First-principles data

r²SCAN0 gives NaGdO₂ [I4₁/amd] ((001) biaxial strain, ε = +2%) a magnetic moment per atom of 1.75 μ_B/atom.
PW91 predicts that NbTi₃O₈ [Pmm2] (remark: doubtful) has a mean density of states in a window of roughly ±0.4 eV centred on E_F of 0.324 states/eV per atom.
WC gives W₃Re [P2/m] (+2% biaxial strain parallel to (001), zero out-of-plane strain) a mean density of states in a window of roughly ±0.2 eV centred on E_F of 0.742 states/eV per atom and an average band velocity magnitude at E_F of 5.873 10⁵ m/s.
PET-OMat-S (machine-learned potential) gives ordered Ni₂Hf₀.₅Zr₀.₅Si₂ [Cmmm] (uniaxial strain ε = -0.5% along [010]) a volume per atom of 13.6 Å³ per atom.